First-principles data

| formula | space group | theory | remark | LO phonon at Γ [cm⁻¹] | expt. |
|---|---|---|---|---|---|
| monoclinic K3GdF6 | P21/c | LDA | the highest of several in any direction | 457 | - |
| hexagonal CdS | - | HSE06 | the highest of several in any direction | 297 | zone-centre LO phonon = 305 cm⁻¹ (wurtzite, A1, approximate) |
| trigonal BiTeI | P3m1 | HSE06 | the highest of several in any direction | 156 | - |
| monoclinic Ga2S3 | Cc | PBE | the highest of several in any direction | 409 | Ga2S3 (γ, F-43m): zone-centre LO phonon = 10.8 THz (298 K, infrared reflectivity) |
| 2H-WSe2 | - | PBE | the highest of several in any direction | 299 | - |
| xenotime YPO4 | - | r2SCAN+D3 | the highest of several in any direction | 1191 | - |
| perovskite KMgF3 | Pm-3m | PBE0 | the highest of several | 546 | - |
| CdSiP2 chalcopyrite | - | HSE06 | the highest of several in any direction | 515 | - |